Calculated properties

We ran r²SCAN+rVV10 on C6H8Ag5N3O11S2 [C2/m] and found that its distance to the next valence band is 0.00 eV.
We ran r²SCAN+rVV10 on Cs$_4$TeSe [P4/mmm] and found that its distance to the next valence band is 0.00 eV.
When CsRbAuBr [R3m] is calculated with r²SCAN+rVV10, the distance to the next valence band is 0.91 eV.
When AgIn$_2$AsS$_2$ [I-4m2] is calculated with r²SCAN+rVV10, the distance to the next valence band is 0.00 eV.
When CsAlP$_2$Se$_3$S$_4$ [C2] is calculated with r²SCAN+rVV10, the distance to the next valence band is 0.12 eV.
We ran r²SCAN+rVV10 on Rb$_2$PdCl$_4$ (rubidium tetrachloropalladate) [P4/mmm] and found that its distance to the next valence band is 0.00 eV.
We ran DFT-r2SCAN on AcAuAsH [P3m1] and found that its distance to the next valence band is 0.00 eV.
When Ca$_3$In$_2$(SeO$_3$)$_6$ [R-3c] is calculated with DFT-r2SCAN, the distance to the next valence band is 0.00 eV.
We ran r²SCAN+rVV10 on Tl2Sc2SnS6 [C2/m] and found that its distance to the next valence band is 0.61 eV.
When C24H30Dy2O18P6 [P-1] is calculated with r²SCAN+rVV10, the distance to the next valence band is 0.19 eV.
We ran DFT-r2SCAN on KSeO2Cl [P21/m] and found that its distance to the next valence band is 0.00 eV.
When Tl$_3$SmBi$_2$S$_6$ [C2/m] is calculated with r²SCAN+rVV10, the distance to the next valence band is 0.62 eV.